We ran PBEsol on Ti3Co3GeSi2 (P-6) (-1.5% uniaxial strain along [0001]) and found that its density of states within about 0.2 eV of the Fermi level is 0.853 states/eV per atom, its energy relative to the unstrained cell is 1.934 meV/atom and its uniaxial stress, positive in tension is -2.769 GPa.